Calculated properties

1. TaN in Fm-3m, in shear on (001) along [110], other stresses relaxed: DFT (r2SCAN) (remark: in r2SCAN the structure is unstable, or nearly so, even before it's strained) interatomic distance of the most elongated Ta-N neighbor pair at 15.8% applied shear strain 2.230 Å, interatomic distance of the most elongated Ta-N neighbor pair at 16.6% applied shear strain 2.234 Å, interatomic distance of the most elongated Ta-N neighbor pair at 17.5% applied shear strain 2.237 Å, interatomic distance of the most elongated Ta-N neighbor pair at 21% applied shear strain 2.253 Å, interatomic distance of the most elongated Ta-N neighbor pair at 24.5% applied shear strain 2.272 Å, interatomic distance of the most elongated Ta-N neighbor pair at 28% applied shear strain 2.295 Å